Calculated properties

DFT-LDA run on GaNbO4 [I-4, tetragonal], substitutional Hf on the Nb site (Hf_Nb), 1 in 4 finished: total magnetization of the cell = 1 μB, largest atomic spin magnetic moment = 0.118 μB
DFT (PBEsol) run on YbFe2 [P63/mmc, hexagonal], (10-10) surface plane, 4.3 Å film finished: WF = 2.9 eV